Calculations on the transition state for diffusion of O into the Mo/Si-terminated tetragonal MoSi2(110) surface (the most weakly bound atom of an adsorbed layer of 9.3 O atoms/nm² (5 per cell), with the others left on the surface, between its most stable site up to 2.15 Å deep and that 2.15 to 4.3 Å deep) with rev-vdW-DF2 (remark: the saddle leads to a state with a displaced host atom) yield a maximum displacement of a substrate atom due to all O atoms in the supercell of 1.32 Å and an energy cost of the host-lattice distortion caused by all O atoms in the cell together of 3.76 eV.
Calculations on atomic F on the Si-terminated C49-TiSi2(021) surface (axes a < c < b, 1.2 F atoms/nm², most stable site) with rev-vdW-DF2 (remark: the real surface would probably be partly covered by its own adatoms) yield a maximum host-atom displacement Δr_max of 0.31 Å and an energy penalty for host lattice deformation of 0.19 eV.
Calculations on subsurface interstitial F under the Sc-terminated ScSi(010) surface (axes c < a < b, 1.7 F atoms/nm², most stable site 2.15 to 4.3 Å deep) with rev-vdW-DF2 yield a maximum host-atom displacement Δr_max of 0.20 Å and an energy penalty for host lattice deformation of 0.46 eV.
Calculations on the O in-diffusion saddle point at the (10-11)-oriented Ru surface (4.5 at./nm² of adsorbed O (3 per simulation cell), path linking the weakest-bound atom's most stable surface and subsurface (to 2.15 Å depth) sites, others as surface spectators) with rev-vdW-DF2 yield a maximum displacement of a substrate atom due to all O atoms in the supercell of 0.56 Å and an energy cost of the host-lattice distortion caused by all O atoms in the cell together of 2.17 eV.
Calculations on Cl at a subsurface interstitial site of the Co/Si-terminated CoSi(100) surface (Cl in its lowest-energy position at 2.15–4.3 Å depth, 1.3 atoms nm⁻²) with rev-vdW-DF2 (remark: metastable, as a structure with a displaced host atom lies over 1 eV lower) yield a maximum host-atom displacement Δr_max of 0.73 Å and an energy penalty for host lattice deformation of 4.57 eV.
Calculations on O at a subsurface interstitial site of the Al/Co-terminated CoAl(110) surface (least strongly bound atom of the O adlayer (4.4 nm⁻², 3 per cell), lowest-energy site at a depth of 2.15 to 4.3 Å, other adatoms remaining on the surface) with rev-vdW-DF2 (remark: magnetic, but relaxed without spin) yield a maximum displacement of a substrate atom due to all O atoms in the supercell of 0.61 Å and an energy cost of the host-lattice distortion caused by all O atoms in the cell together of 2.18 eV.
Calculations on the F in-diffusion saddle point at the (100)-oriented W surface (between the most favorable on-surface site and the most favorable site in the first 2.15 Å below the surface, 1.2 F atoms/nm²) with rev-vdW-DF2 yield a maximum host-atom displacement Δr_max of 0.94 Å and an energy penalty for host lattice deformation of 2.86 eV.
Calculations on the F in-diffusion saddle point at the (111)-oriented Cu surface (5.9 F nm⁻² adsorbed layer with 3 atoms per cell, most weakly bound atom, between its lowest-energy site at depth 0 to 2.15 Å and that at depth 2.15 to 4.3 Å, other atoms of the layer left on the surface) with rev-vdW-DF2 (remark: the saddle leads to a state with a displaced host atom) yield a maximum displacement of a substrate atom due to all F atoms in the supercell of 1.30 Å and an energy cost of the host-lattice distortion caused by all F atoms in the cell together of 2.35 eV.
With rev-vdW-DF2, we obtain for Si-terminated ZrSi2(021) with subsurface interstitial H (axes c < a < b, the most weakly bound atom of an adsorbed layer of 9.8 H atoms/nm² (6 per cell), with the others left on the surface, most stable site 2.58 to 5.16 Å deep) a maximum displacement of a substrate atom due to all H atoms in the supercell of 0.26 Å and an energy cost of the host-lattice distortion caused by all H atoms in the cell together of 0.63 eV.
With rev-vdW-DF2, we obtain for the O in-diffusion saddle point at the (111)-oriented Pt surface (14.8 at./nm² of adsorbed O (7 per simulation cell), path linking the weakest-bound atom's most stable surface and subsurface (to 2.15 Å depth) sites, others as surface spectators) (remark: the saddle leads to a state with a displaced host atom) a maximum displacement of a substrate atom due to all O atoms in the supercell of 1.37 Å and an energy cost of the host-lattice distortion caused by all O atoms in the cell together of 4.23 eV.
With rev-vdW-DF2, we obtain for Al-terminated Al3Ti(110) with subsurface interstitial C (C in its lowest-energy position at 2.15–5 Å depth, 1.4 atoms nm⁻²) a maximum host-atom displacement Δr_max of 0.19 Å and an energy penalty for host lattice deformation of 0.28 eV.
Calculations on F at a subsurface interstitial site of the Al/Ru-terminated RuAl(110) surface (least strongly bound atom of the F adlayer (10.5 nm⁻², 8 per cell), lowest-energy site at a depth of 2.15 to 4.3 Å, other adatoms remaining on the surface) with rev-vdW-DF2 (remark: metastable, as a structure with a displaced host atom lies over 1 eV lower) yield a maximum displacement of a substrate atom due to all F atoms in the supercell of 0.87 Å and an energy cost of the host-lattice distortion caused by all F atoms in the cell together of 3.18 eV.
With rev-vdW-DF2, we obtain for subsurface interstitial S under the Si-terminated TaSi2(10-12) surface (1.0 S atoms/nm², most stable site 2.15 to 4.3 Å deep) (remark: a host atom moved far off its site; metastable, as a structure with a displaced host atom lies over 1 eV lower) a maximum host-atom displacement Δr_max of 1.22 Å and an energy penalty for host lattice deformation of 4.62 eV.